DFT results

CH3CH2CH2(ads) on NbSi2(10-12) with Si termination
functional: rev-vdW-DF2
smallest bond length between C of the adsorbate and Si of the surface: 1.93 Å
smallest bond length between C of the adsorbate and Nb of the surface: 2.69 Å
smallest bond length between H of the adsorbate and Nb of the surface: 2.14 Å
longest C-C bond length in the adsorbate: 1.54 Å

CH3CCH adsorbed on Si-terminated MnP-type RhSi(011) (axes b < a < c)
functional: rev-vdW-DF2
smallest bond length between C of the adsorbate and Si of the surface: 1.87 Å
smallest bond length between C of the adsorbate and Rh of the surface: 2.32 Å
C–H bond length in the adsorbate: 1.10 Å
longest C-C bond length in the adsorbate: 1.51 Å

star-C4 adsorbed on Si-terminated PtSi(011) (axes b < a < c), star-C4: three bare carbon atoms around a fourth
functional: rev-vdW-DF2
remark: the surface itself rearranges
smallest bond length between C of the adsorbate and Si of the surface: 1.83 Å
smallest bond length between C of the adsorbate and Pt of the surface: 2.11 Å
longest C-C bond length in the adsorbate: 1.51 Å

CH3CH on Si-terminated h-MoSi2(10-11)
functional: rev-vdW-DF2
smallest bond length between C of the adsorbate and Si of the surface: 1.90 Å
C–H bond length in the adsorbate: 1.10 Å
C-C bond length of the adsorbed species: 1.52 Å

CN(ads) on CoSi2(111) with Si termination
functional: rev-vdW-DF2
smallest bond length between C of the adsorbate and Si of the surface: 1.88 Å
smallest bond length between C of the adsorbate and Co of the surface: 2.04 Å
smallest bond length between N of the adsorbate and Si of the surface: 1.88 Å
smallest bond length between N of the adsorbate and Co of the surface: 2.16 Å
C–N bond length in the adsorbate: 1.23 Å

CHCHCHCHCHC adsorbed on Ru/Si-terminated CsCl-type RuSi(110)
functional: rev-vdW-DF2
smallest bond length between C of the adsorbate and Si of the surface: 1.80 Å
smallest bond length between C of the adsorbate and Ru of the surface: 2.09 Å
smallest bond length between H of the adsorbate and Ru of the surface: 1.94 Å
longest C-C bond length in the adsorbate: 1.48 Å
C–H bond length in the adsorbate: 1.16 Å

cyclo[CH2CH2CH2CH2CH]* on Si-terminated TiSi(210) (b < c < a setting)
functional: rev-vdW-DF2
smallest bond length between C of the adsorbate and Si of the surface: 2.00 Å
smallest bond length between C of the adsorbate and Ti of the surface: 2.61 Å
smallest bond length between H of the adsorbate and Ti of the surface: 2.06 Å
longest C-C bond length in the adsorbate: 1.55 Å

CHCHCCHCH(ads) on NiSi2(111) with Si termination
functional: rev-vdW-DF2
smallest bond length between C of the adsorbate and Si of the surface: 1.86 Å
smallest bond length between C of the adsorbate and Ni of the surface: 2.10 Å
longest C–H bond in the adsorbed species: 1.10 Å
longest C-C bond length in the adsorbate: 1.49 Å